a polar tetragonal (P4mm) BaTiO3(001) slab between the (001) faces of two short-circuited palladium electrodes (17 cation planes thick, ending in TiO2, fcc Pd strained to fit the film, abrupt single-domain model) was studied in PBEsol with a finer k-mesh on r2SCAN+rVV10 geometries (remark: the same calculation in r2SCAN+rVV10 missed its lab check; carriers spilled into the film in r2SCAN+rVV10, so barriers and fields reflect a pinned band edge, not the interface; includes any change in the interface's bonding), where its electron barrier change ΔΦn upon polarization switching (away from the electrode minus toward it) equals 0.48 eV.
Within spin-polarized r2SCAN+rVV10 on geometries relaxed without spin, a shorted capacitor of tetragonal (P4mm) PbTiO3 (001) between SrO-ended SrNbO3(001) electrodes (17 cation planes thick, ending in TiO2, cubic perovskite SrNbO3 strained to fit the film, abrupt single-domain model) (remark: the same calculation in r2SCAN+rVV10 missed its lab check; sensitive to the k-mesh; carriers spilled into the film in r2SCAN+rVV10, so barriers and fields reflect a pinned band edge, not the interface; includes any change in the interface's bonding) is found to have an electron barrier change ΔΦn upon polarization switching (away from the electrode minus toward it) of 0.47 eV.
a shorted capacitor of wurtzite AlN (0001) between Mo(111) electrodes (8 cation planes thick, bcc Mo strained to fit the film, abrupt single-domain model) was studied in PBEsol with a finer k-mesh on r2SCAN+rVV10 geometries (remark: the same calculation in r2SCAN+rVV10 missed its lab check; an electrode reconstructed; includes any change in the interface's bonding), where its electron barrier change ΔΦn upon polarization switching (away from the electrode minus toward it) equals 0.01 eV.
Within LDA on r2SCAN+rVV10 geometries, a shorted parallel-plate capacitor made of (0001)-oriented WZ Al0.67Sc0.33N and (111)-oriented, titanium-terminated TiN electrodes (idealized single-domain stack with sharp interfaces, film of 6 cation planes with minority cations ordered in zigzag chains, its in-plane lattice imposed on TiN (NaCl prototype)) (remark: the same calculation in r2SCAN+rVV10 missed its lab check; the electrode is strained by up to 5.6%; the film is so thin that its interfaces distort its middle; a band edge may be pinned at the Fermi level; includes any change in the interface's bonding) is found to have an electron barrier change ΔΦn upon polarization switching (away from the electrode minus toward it) of -1.24 eV.
Within TASK on r2SCAN+rVV10 geometries, an orthorhombic (Pca2_1) Hf0.5Zr0.5O2(001) ferroelectric capacitor with W(111) electrodes at zero bias (8 cation layers thick, ordered alloy, bcc W strained to match the film, abrupt interfaces, single domain, polarization referenced to cubic fluorite) (remark: the same calculation in r2SCAN+rVV10 missed its lab check; the electrode is strained by up to 6.7%; includes any change in the interface's bonding) is found to have an electron barrier change ΔΦn upon polarization switching (away from the electrode minus toward it) of -0.71 eV.
Within spin-polarized r2SCAN+rVV10 on geometries relaxed without spin, a shorted capacitor of wurtzite AlN (0001) between O-ended RuO2(101) electrodes (8 cation planes thick, rutile RuO2 strained to fit the film, single domain) (remark: the same calculation in r2SCAN+rVV10 missed its lab check; an electrode reconstructed; an interface reacted; includes any change in the interface's bonding) is found to have an electron barrier change ΔΦn upon polarization switching (away from the electrode minus toward it) of 1.35 eV.
a shorted parallel-plate capacitor made of (0001)-oriented WZ GaN and (111)-oriented, zirconium-terminated ZrN electrodes (thickness 8 cation planes, B1-ZrN strained in plane to the ferroelectric, atomically sharp interfaces, monodomain) was studied in RPBE on r2SCAN+rVV10 geometries (remark: the same calculation in r2SCAN+rVV10 missed its lab check; carriers spilled into the film in r2SCAN+rVV10, so barriers and fields reflect a pinned band edge, not the interface; includes any change in the interface's bonding), where its electron barrier change ΔΦn upon polarization switching (away from the electrode minus toward it) equals -1.55 eV.
a wurtzite AlN(0001) thin film sandwiched between IrAl(110) electrodes under short-circuit conditions (single-domain film of 8 cation layers, abrupt interfaces, CsCl-type IrAl coherently strained to the film) was studied in PBEsol on r2SCAN+rVV10 geometries (remark: the same calculation in r2SCAN+rVV10 missed its lab check; the electrode is strained by up to 5.8%; sensitive to the k-mesh; includes any change in the interface's bonding), where its electron barrier change ΔΦn upon polarization switching (away from the electrode minus toward it) equals -0.01 eV.
an orthorhombic (Pca2_1) HfO2(001) ferroelectric capacitor with Ti(0001) electrodes at zero bias (thickness 8 cation layers, hcp-Ti strained to the film's in-plane lattice, single domain, abrupt interfaces, cubic fluorite as the polarization reference) was studied in LDA on r2SCAN+rVV10 geometries (remark: the same calculation in r2SCAN+rVV10 missed its lab check; includes any change in the interface's bonding), where its electron barrier change ΔΦn upon polarization switching (away from the electrode minus toward it) equals 0.21 eV.
a shorted capacitor of wurtzite GaN (0001) between B-ended TiB2(0001) electrodes (8 cation planes thick, AlB2-type TiB2 strained to fit the film, abrupt single-domain model) was studied in r2SCAN+rVV10 (remark: this method missed its lab check; the electrode is strained by up to 5.2%; carriers spilled into the film in r2SCAN+rVV10, so barriers and fields reflect a pinned band edge, not the interface; includes any change in the interface's bonding), where its electron barrier change ΔΦn upon polarization switching (away from the electrode minus toward it) equals -1.44 eV, its ferroelectric modulation of the electron barrier height after scaling to a thick film (polarisation away from minus towards the electrode) equals -1.37 eV and its eff. screening length equals -0.045 Å.
Within PBEsol on r2SCAN+rVV10 geometries, a wurtzite ZnO(0001) thin-film capacitor with its top and bottom Pt(111) electrodes shorted together (thickness = 8 cation planes, misfit strain applied to the fcc Pt electrodes, abrupt interfaces and a single domain assumed) (remark: the same calculation in r2SCAN+rVV10 missed its lab check; carriers spilled into the film in r2SCAN+rVV10, so barriers and fields reflect a pinned band edge, not the interface; includes any change in the interface's bonding) is found to have an electron barrier change ΔΦn upon polarization switching (away from the electrode minus toward it) of -0.59 eV.
the CoSi2(001)/Pca2_1-Hf0.5Zr0.5O2(001)/CoSi2(001) junction in short circuit with Si termination of both electrodes (8 cation layers thick, ordered alloy, fluorite-type CoSi2 strained to match the film, abrupt interfaces, single domain, polarization referenced to cubic fluorite) was studied in PBEsol on r2SCAN+rVV10 geometries (remark: the same calculation in r2SCAN+rVV10 missed its lab check; the electrode is strained by up to 5.1%; includes any change in the interface's bonding), where its electron barrier change ΔΦn upon polarization switching (away from the electrode minus toward it) equals 0.08 eV.